First-principles data

At the HSE06 hybrid DFT level, the La_{Hf}–Ta_{Hf} complex in monoclinic hafnium(IV) oxide (charge -1, spin 1/2, about C1 symmetry, nucleus: O with 1 Hf at 2.01 Å, 1 Ta at 2.02 Å and 1 La at 2.40 Å, 2.02 Å from the atom with the most spin) shows a p-projected spin magnetization within the atom's PAW sphere of 0.004 electrons. At the HSE06 hybrid DFT level, the Ca_{Al}–Cuᵢ complex in α-aluminum(III) oxide (space group R3̄c) (charge +1, spin 1/2, about C1 symmetry, nucleus: O with 4 Al at 1.88 to 2.09 Å and 1 Cu at 2.02 Å, 2.02 Å from the atom with the most spin) shows a p-projected spin magnetization within the atom's PAW sphere of 0.027 electrons.